Simulation summary

Calculations on Zr₃TaGa₂C₂ (#164) with PBEsol yield a density of states within about 0.4 eV of the Fermi level of 0.351 states/eV per atom.

With SevenNet-l3i5 (machine-learned potential), we obtain for Hf₂Co₂Zn (#71) (remark: without LO-TO splitting) a highest zone-center phonon of 262 cm-1.

With HSE06+D3, we obtain for C₄H₉N (#14) (shear strain of +6.75% between the [100] and [010] directions) (remark: doubtful: the cell may not be fully relaxed) an electron effective mass of 1.28 m_e.

With PBEsol, we obtain for Ag4Al3GaTe8 (Cm) (-4.5% uniaxial strain along [001], other dimensions held) a density of states within about 0.4 eV of the Fermi level of 0.101 states/eV per atom, an energy relative to the unstrained cell of 14.43 meV/atom and a uniaxial stress, positive in tension of -3.416 GPa.

Calculations on La₂AgPtGa₄Al₈ (#139) with PBEsol yield a density of states within about 0.4 eV of the Fermi level of 0.255 states/eV per atom.

With PBEsol, we obtain for Mg₂LiAlSe₄ (#121) a lowest optical phonon at the zone centre (negative if imaginary) of 71.95 cm⁻¹, a mean electronic relative permittivity of 4.875, a long-wavelength refractive index (mean over directions) of 2.208 and a birefringence (extraordinary less ordinary index) of 0.027.

Calculations on SbI3 (P-31m) with r²SCAN+rVV10 yield a shear modulus (Hill average) of 6.79 GPa, a Young's modulus (Hill average) of 17.18 GPa, an elastic constant C11 of 29.50 GPa, an elastic constant C12 of 8.74 GPa and an elastic constant C13 of 4.60 GPa.

Calculations on GeGaSbSe (#156) with r²SCAN+D3(BJ) yield an electron effective mass of 0.17 m_e.

Calculations on TaNbVN3 (P3m1) (+1.5% biaxial strain in the (0001) plane) with PBEsol yield a volume of 10.2 Å³/atom.

Calculations on In₃Se (#44) with r2SCAN yield a lattice constant a of 4.113 Å, a lattice constant b of 11.34 Å, a lattice constant c of 4.703 Å, a density of 6.413 g/cm³, a mean distance to the nearest neighbour of 2.847 Å and a shortest distance from In to another atom of 2.846 Å.

With PBEsol, we obtain for AuAl₂S₃I (#8) a volume of 23.4 Å³/atom.

Calculations on Hg₂Cd₃S₄Se (#119) with MACE-MPA-0 (machine-learned potential) (remark: without LO-TO splitting) yield a highest zone-center phonon of 252 cm-1.

With r2SCAN, we obtain for BaLaFeSnO₆ (#7) (remark: not the ground state) a calculated band gap of 1.49 eV.

With SCAN, we obtain for CrP₂ (chromium diphosphide) (#187) a volume of 14.3 Å³/atom.

Calculations on Ca2LuNi7P3 (I-4m2) with MACE-MPA-0 (machine-learned potential) (remark: without LO-TO splitting) yield a highest zone-center phonon of 342 cm-1.

With mBJ, we obtain for V2CoIrSi2 (P-4m2) (on the lattice of Nb2CoIrSi2) a hole mass (harmonic mean over directions) of 0.660 m_e.